Simulation summary

When Ga<sub>2</sub>B<sub>2</sub>N<sub>3</sub>P (space group Pmm2) (at a pressure of 8 GPa) is calculated with PBE+D3(BJ), the computed band gap is 0.00 eV.
When HfPtS<sub>4</sub> (space group P2/m) ((100)-plane biaxial strain: +2.4%, cell clamped out of plane) is calculated with DFT-HSE06, the computed band gap is 1.39 eV.
We ran revPBE+D3(BJ) on Ba<sub>2</sub>PSbSe<sub>6</sub> (space group Fm-3m) and found that its computed band gap is 0.00 eV.
We ran PBE+D3(BJ) on NbW<sub>2</sub>MoS<sub>8</sub> (space group P3m1) (-0.8% (0001) biaxial strain) and found that its computed band gap is 0.00 eV.
When TiNbGeSi<sub>3</sub> (space group C2) (+1% axial strain along [100] at fixed cross-section) is calculated with DFT-PBE, the computed band gap is 0.00 eV.
We ran DFT-PBE on Na<sub>3</sub>AgS<sub>2</sub> (space group Ibam) (+1% (001) biaxial strain) and found that its computed band gap is 2.27 eV.
We ran DFT-HSE06 on CdZnO<sub>2</sub> (space group P3m1) ((0001)-plane biaxial strain: -2.25%, cell clamped out of plane) and found that its computed band gap is 1.46 eV.
We ran HSEsol on Sr<sub>2</sub>ZrPbO<sub>6</sub> (space group Fm-3m) and found that its computed band gap is 4.15 eV.
We ran HSEsol on Sn<sub>2</sub>HfZrO<sub>6</sub> (space group P4/mmm) (constrained to the Pb<sub>2</sub>HfZrO<sub>6</sub> lattice) and found that its computed band gap is 2.63 eV.
We ran GW (G₀W₀@PBE) on titanium(IV) oxide (space group I4<sub>1</sub>/amd) (constrained to the HfO<sub>2</sub> lattice) and found that its computed band gap is 2.99 eV. When unstrained TiO2 (phase not stated) is measured, the band gap is 3.3 eV.
When Ge<sub>5</sub>Si<sub>3</sub> (space group P3m1) (uniaxial strain ε = -1.2% along [0001]) is calculated with DFT-HSE06, the computed band gap is 0.89 eV.
We ran GW (G₀W₀@PBE) on Al<sub>2</sub>AsSb (space group Pmn2<sub>1</sub>) (-4.5% axial strain along [010] at fixed cross-section) and found that its computed band gap is 1.30 eV.